Computed values

Compound  Space group  Case  Method  Remark  Result
YZn6Ga2  P4/mmm  neutral Y vacancy, 36-atom cell  r2SCAN+rVV10  doubtful  average DOS within approximately ±0.4 eV of the Fermi level 0.242 states/eV per atom
Ru2Ni3Cu2  R-3m, rhombohedral  (11-20)-oriented surface, film 6.5 angstroms in thickness  r2SCAN  -  net spin moment 0.35 μB/atom
CuIn  I4/m, tetragonal  -  HSE06  doubtful: it includes the strain energy of another functional's geometry  enthalpy of formation 0.05 eV/atom
L21 TiCu2Al  -  Sb_Al center, on 1 of 8 sublattice sites  LDA (VWN)  -  average DOS within approximately ±0.4 eV of the Fermi level 0.517 states/eV per atom
La2ZnPtO6  P21/c  (010) surface, 5.7 Å film  r2SCAN  -  WF 5.12 eV
Ti5C4O  R-3m, rhombohedral  P_C center (site 1 of 2), on 1 of 16 sublattice sites  r2SCAN  -  substitution energy 1.67 eV
Ag2Al2TeSe3  Fmm2, orthorhombic  -  PET-OMat-S+D3(BJ) (machine-learned potential)  -  B_0 54 GPa
KNaZnSe2  C2/c  (001) surface, 10.8 Å film  HSE12s  -  calculated bandgap 2.86 eV
ScTiNi4Ga2  P-6m2, hexagonal  neutral V_Sc center, 32-atom simulation cell, with respect to the elemental phases  r2SCAN  -  defect formation enthalpy ΔH_f 4.33 eV
RbTaP2O8  C2/m, monoclinic  F_O center (site 2 of 3), on 1 of 24 sublattice sites  DD-r2SCANH  doubtful: a hybrid seldom loses a moment, so this one has probably kept a false state from its start  calculated largest eigenvalue gap in the neighborhood of the Fermi level 5.709 eV; calculated HOMO-LUMO energy gap ΔE_HL 0.000 eV; total spin moment per cell 0.000 μ_B; maximum local spin moment 0.219 μ_B
sanguite (potassium trichlorocuprate(II))  P21/c, monoclinic  (010)-oriented surface, film 13.7 angstroms in thickness  PBEsol  not the ground state; doubtful  net spin moment 0.20 μB/atom
LaRhGe  P63/mmc, hexagonal  (11-20)-oriented surface, film 8.5 angstroms in thickness  HSEsol  -  calculated bandgap 0.00 eV
LiAuC2  P-6m2, hexagonal  (11-20)-oriented surface, film 16.9 angstroms in thickness  HSE06  -  average distance from each atom to its closest neighbor 1.679 Å; film thickness measured between the outermost atomic centers 15.56 Å; minimum nearest-neighbour distance 1.234 Å
In3Ga4P4As3  R3m, rhombohedral  neutral V_Ga center (next to 4 As), 42-atom simulation cell, with respect to the elemental phases  r2SCAN+D3(BJ)  doubtful: it includes the strain energy of another functional's geometry  defect formation enthalpy ΔH_f 2.76 eV
FeCo5Ga2  I4/mmm, tetragonal  Li_Ga center, on 1 of 8 sublattice sites  PBEsol  -  substitution energy 0.65 eV
CdSnGePAs  P1, triclinic  Te_As center, on 1 of 7 sublattice sites  HISS  -  average DOS within approximately ±0.4 eV of the Fermi level 0.107 states/eV per atom